Computed values

formula & space group & functional & result \\
\hline
C$_7$H$_9$ClN$_4$O & P$\bar{1}$ & r2SCAN+rVV10 & E$_f$ -0.3 eV per atom \\
UCmO$_4$ & R$\bar{3}$m & HSE06 & calculated E$_{gap}$ 2.7 eV \\
AlAuCa & Pnma & r2SCAN & mean atoms-in-molecules (AIM) basin volume for Ca 13.9 Å3; mean atoms-in-molecules (AIM) basin volume for Au 36.9 Å3; mean atoms-in-molecules (AIM) basin volume for Al 13.0 Å3 \\
Hf8Co3Pd & C222 & r2SCAN & 5d orbital population per Hf atom (occupied states) 3.0; hafnium 5d band centre (filled states only, Fermi level at zero) -1.84 eV; 3d orbital population per Co atom (occupied states) 7.8; cobalt 3d band centre (filled states only, Fermi level at zero) -2.15 eV; 4d orbital population per Pd atom (occupied states) 9.1; palladium 4d band centre (filled states only, Fermi level at zero) -4.56 eV \\
ordered Hf$_{0.875}$Ti$_{0.125}$O$_2$ & P1 & r2SCAN shifted to the HSE06 gap & static index of refraction (electronic only) 2.13; optical permittivity ε$_{opt}$ 4.53; 589 nm refractive index 2.17; long-wavelength birefringence 0.062; birefringence value (Δn) at λ = 589 nm 0.066; Abbe coefficient 41 \\
H$_5$KO$_8$P$_2$ & P2$_1$/c & r2SCAN & 3p orbital population per K atom (occupied states) 6.0; barycentre of the filled part of the K 3p band referenced to the valence band edge E$_v$ -10.57 eV; 1s orbital population per H atom (occupied states) 0.4; barycentre of the filled part of the H 1s band referenced to the valence band edge E$_v$ -7.31 eV; 3p orbital population per P atom (occupied states) 1.1; barycentre of the filled part of the P 3p band referenced to the valence band edge E$_v$ -5.14 eV \\
Pd2Cu & P63/mmc & r2SCAN & reflectivity at 450 nm 58 %; reflectivity at 550 nm 59 %; reflectivity at 633 nm 62 %; reflectivity at 650 nm 62 % \\
InMoO$_4$ & P2$_1$/c & HSE06 & largest absolute integrated magnetization in any Mo atomic sphere 0.50 Bohr magnetons \\
AsCu$_2$PdSe$_4$ & I$\bar{4}$ & r2SCAN & copper 3d density of states at the Fermi energy per eV per copper atom 0.36; palladium 4d density of states at the Fermi energy per eV per palladium atom 1.02; arsenic 4s density of states at the Fermi energy per eV per arsenic atom 0.090; arsenic 4p density of states at the Fermi energy per eV per arsenic atom 0.13; selenium 4p density of states at the Fermi energy per eV per selenium atom 0.63 \\
AsBeCaF & P4/nmm & r2SCAN shifted to the HSE06 gap & calculated onset energy in excess of the band gap E$_g$ 0.96 eV; threshold energy for direct absorption of 10 per micrometer 3.38 eV; direct optical absorption coefficient α at λ = 589 nm 0.038 per μm; theoretical maximum power conversion efficiency of a 0.5 μm thick solar cell from direct absorption 7.3 % \\
C4H12F2Ga2N2O8P2 & P-1 & r2SCAN+rVV10 & C11 69.6 GPa; C12 18.4 GPa; C13 35.2 GPa; C22 125 GPa; C23 24.0 GPa; C33 71.5 GPa \\
trigonal Zn2EuP2 & P-3m1 & r2SCAN & mean atomic volume 20 Å3/atom \\
Ba2SrB6O12 & R-3c & r2SCAN & average Ba Bader charge 1.69 e; average Sr Bader charge 1.68 e; average B Bader charge 2.41 e; average O Bader charge -1.63 e \\
B$_{12}$BaH$_{12}$ & P31c & r2SCAN & V$_{zz}$(Ba) -2.33 ×10²¹ V/m²; asymmetry parameter of the electric field gradient at Ba 0.00; magnitude of e²qQ/h at the Ba site 13.3 MHz; highest ν$_{NQR}$(Ba) 6.65 MHz \\
ordered Mg$_{0.5}$Zn$_{0.5}$Au$_7$ & P4/mmm & r2SCAN & reflectivity at 450 nm 43 %; reflectivity at 550 nm 70 %; reflectivity at 633 nm 87 %; reflectivity at 650 nm 88 % \\
F$_4$HIn & C2/c & HSE06 & calculated E$_g$^dir 6.65 eV; calculated band-gap energy (incl. SOC) 6.65 eV \\